Calculations on 2H-WSe2 (P63/mmc) with P on 1% of the Se sites (3.2×10²⁰ cm⁻³) (bulk layered crystal, periodic array of neutral dopants, at the undoped r2SCAN+rVV10 lattice, no spin-orbit coupling) with LAK on r2SCAN+rVV10 geometries (remark: the same calculation in HSE06 missed its lab check) yield a calculated carrier-induced bandgap shift at matched hole density (undoped host, uniform neutralising background) of 0.001 eV.

Calculations on Si–H bond scission by F⁻(aq) in the silicon model cluster SiH(SiH₃)₂–H (no further explicit solvent waters, etchant at 1 M, associative pathway) with r2SCAN-D4/SMD//B3LYP-D4 (remark: this method missed its lab check; no saddle was found, so a constrained structure stands in for it; with so few waters the separated reactants lie too high, so the etchant seems too reactive) yield a G(TS1) − G(separated reactants) for Si–F formation at 25 °C of -2.4 kJ mol⁻¹.

With optB86b-vdW on r2SCAN geometries, we obtain for interstitial platinum in Ta₂C in P3̄m1 (remark: not checked against measurements) a Pt defect formation energy (reference: elemental bulk Pt) of 4.99 eV.

Calculations on a dangling bond of C3≡Si• type near the SiO₂/4H-SiC(112̄0) interface (0.8 Å into the 4H-SiC from interface 1, total charge 0, reaction: Si-H + H2O → Si-OH + H2) with RPBE (remark: one path at one site in one model; more than one step, with one saddle converged; the reactants have a lower arrangement; not checked against measurements) yield an Ea (forward) of 1.49 eV.

Calculations on Fe on La's site in hexagonal La2O3 in P-3m1 (charge 0, spin 5/2, about C3v symmetry, nucleus: O with 1 Fe at 1.93 Å and 3 La at 2.37 Å, 1.93 Å from the atom with the most spin) with HSE06 hybrid DFT yield a p-orbital spin population in the atom's PAW sphere of 0.155 electrons.

Calculations on an F atom (in FS; bonded to S) of reacted SF6 (split into FS (on Ta) and 5 × F (on Ta)) on clean Ta(110) (surface concentration Γ = 0.81 nm⁻²) with RPBE ΔSCF on r2SCAN+rVV10 geometries (remark: not checked against measurements; other products may be lower) yield a F 1s binding energy shift relative to F bonded to S in gas-phase SF₆ (work function of the adsorbate-free surface added) of -6.41 eV.

With HSE06 hybrid DFT, we obtain for an arsenic-site vacancy in cubic BAs in F4̄3m (spin magnetic moments of 1 and 0 μB in charge states 0 and -1, respectively) (remark: the same atoms are lower as another defect; the spin is unsure; may be a broken-symmetry spin state; such energies were too low in their lab check) a vertical optical emission energy, conduction band to defect, charge 0 before capture of 0.66 eV, a Franck-Condon photoionization energy for electron release from charge -1 of 0.79 eV, a vertical PL energy, valence band hole captured by the defect at q = -1 of 1.04 eV and a vertical valence-band-to-defect transition energy, initial charge 0 of 1.16 eV.

With DD-PBE0 on HSE06 geometries, we obtain for the aluminum-boron pair (Al_C–B_C) in cubic diamond (C) (charge -1, spin 1/2, about C3v symmetry, nucleus: C with 4 C at 1.53 to 1.55 Å, 2.57 Å from the atom with the most spin, mean of 6 alike) a ¹³C isotropic hyperfine parameter a_iso of 3.63 MHz, a dipolar ¹³C hyperfine coupling constant T (A∥ = a_iso + 2T) of 1.00 MHz and a Voronoi atomic spin population ρ of 0.005 electrons.

With HSE06 (relaxed in HSE06), we obtain for an O vacancy holding one H in amorphous In-Hf oxide (In:Hf = 5:1) (remark: a learned potential made the glass; not checked against measurements; in r2SCAN it would probably ionise first at some sites) a std. dev. over sites of the lowest single-hop barrier, H from metal to hydroxyl, charge +1 of 0.34 eV.

With DD-PBE0 on HSE06 geometries, we obtain for the silicon-nitrogen pair (Si_Al–Nᵢ) in wurtzite AlN (charge -1, spin 1/2, about C1 symmetry, nucleus: N with 3 Al at 1.84 to 1.95 Å and 1 Si at 1.85 Å, 1.85 Å from the atom with the most spin) (remark: this charge is never the stable one) an isotropic ¹⁴N hfcc of 32.9 MHz, a ¹⁴N anisotropic hyperfine constant b (A∥ = a + 2b) of 2.94 MHz and a Voronoi atomic spin population ρ of 0.071 electrons.

With r2SCAN+rVV10//rev-vdW-DF2, we obtain for SiH₃Cl adsorbed on (112)-oriented, Si-terminated tetragonal WSi₂ after prior adsorption of 6.4 Br atoms/nm² (1.24 nm² surface supercell) (remark: the same calculation in rev-vdW-DF2 missed its lab check on clean surfaces; the surface itself rearranges; the layer has a lower arrangement that the search missed) a chemisorption or physisorption energy (negative if bound) of -0.38 eV and a coverage-induced change in adsorption energy from the clean surface (positive if weaker) of -0.03 eV.

With ωB97M-V//ωB97X-D3(BJ), we obtain for the gas-phase abstraction by NH₂ from Rh(N,N'-dimethylacetamidinate)(CO)₂, giving Rh(CH₃NC(CH₂)NCH₃)(CO)₂ + NH₃ (Me-amd: N,N'-dimethylacetamidinate) (remark: this method missed its lab check on activation energies) a ΔH‡(298 K) relative to separated reactants on the doublet surface of 28.5 kJ mol⁻¹.

With optB86b-vdW, we obtain for the AbbA BccB-stacked GaSe-type In₂SSe bilayer, upper layer S-In-In-Se and lower layer Se-In-In-S from the bottom (stacking order: bottom → top, anions: uppercase) (remark: not checked against measurements; sensitive to the choice of valence shells) a perpendicular distance between facing atomic planes of neighbouring layers of 2.895 Å.

Calculations on the reduction of neutral [TiF₄(H₂O)₂] to its monoanion [TiF₄(H₂O)₂]⁻ in water with LC-ωPBE-D3(BJ)/SMD//B3LYP-D4 with no outer waters and a literature proton hydration energy (remark: the same calculation in ωB97M-V/SMD missed its lab check; the method's mean absolute error on like measurements is 0.44 V) yield a standard half-cell reduction potential versus SHE of -0.42 V.

Calculations on the protonolysis reaction RhCl(CO)₂(g) + HBr(g) → RhBr(CO)₂(g) + HCl(g) with ωB97M-V//ωB97X-D3(BJ) (remark: this method missed its lab check on transition metals' reaction enthalpies) yield a ΔH_rxn at 298 K of -17.8 kJ mol⁻¹, a reaction Gibbs free energy (T = 100 °C, p = 1 bar) of -16.9 kJ mol⁻¹, a reaction Gibbs free energy (T = 200 °C, p = 1 bar) of -16.6 kJ mol⁻¹, a reaction Gibbs free energy (T = 300 °C, p = 1 bar) of -16.2 kJ mol⁻¹ and a reaction Gibbs free energy (T = 400 °C, p = 1 bar) of -15.8 kJ mol⁻¹.

Calculations on a 6-atom Ni nanocluster on the clean (101̄0) face of wurtzite-type ZnO (lowest-energy structure found, unreacted with the surface) with DFT (PBEsol) (remark: the same calculation in r2SCAN+rVV10 missed its lab check) yield an E/atom above the bulk metal of 1.55 eV, an Eb/n relative to isolated gas-phase atoms (positive = bound) of 3.91 eV and an energy cost of dividing into two surface-bound clusters with 4 and 2 atoms of 1.91 eV.